Within DD-RSH-CAM, interstitial Si in B4C [Cm] (remark: the guest may have taken a host atom's site) is found to have a nearest-neighbour Si–B distance, charge state 0 of 1.86 Å and a nearest-neighbour Si–B distance, charge state -2 of 1.84 Å.
Within r2SCAN+rVV10, Si on N's site in h-BN [P63/mmc] is found to have a nearest-neighbour Si–B distance, charge state -1 of 1.88 Å and a Si displacement from the ideal lattice site, charge state -1 of 1.15 Å.
Within DFT (r2SCAN), a Si<sub>i</sub> center in cubic BAs is found to have a nearest-neighbour Si–B distance, charge state 0 of 1.89 Å and a nearest-neighbour Si–B distance, charge state -1 of 1.95 Å.